{"compound": "orthorhombic Rh2Pt", "space_group": "Immm, no. 71", "method": "vdW-DF-cx", "theoretical VBM–CBM gap [eV]": 0.0}
{"compound": "monoclinic Sn2PtS4Se2", "space_group": "C2/m, no. 12", "method": "HSE06+D3(BJ)", "theoretical VBM–CBM gap [eV]": 1.1}
{"compound": "9R-ZnS", "method": "HSE06", "theoretical VBM–CBM gap [eV]": 3.3, "observed": "ZnS (sphalerite, F-43m): band gap 3.6 eV (at Γ)"}
{"compound": "rhombohedral LuIn3GaN5", "space_group": "R3m, no. 160", "method": "PBEsol", "theoretical VBM–CBM gap [eV]": 0.3}
{"compound": "tetragonal Mg6CuGa", "space_group": "I4/mmm, no. 139", "method": "vdW-DF-cx", "theoretical VBM–CBM gap [eV]": 0.0}
{"compound": "BaSeSO6", "space_group": "R3", "system": "+1.6% biaxial strain in the (0001) plane, other dimensions held", "method": "HSE12s", "theoretical VBM–CBM gap [eV]": 5.8}
{"compound": "cubic In6LuScO2", "space_group": "Fm-3m, no. 225", "system": "keeping the Y6LuScO2 lattice", "method": "PBEsol", "theoretical VBM–CBM gap [eV]": 0.0}
{"compound": "orthorhombic Sc2Se3", "space_group": "Pnma, no. 62", "system": "(001) plane strained biaxially by +1.5%", "method": "HSE06", "theoretical VBM–CBM gap [eV]": 0.9, "observed": "unstrained Sc2Se3 (Fddd): band gap 2.13 eV"}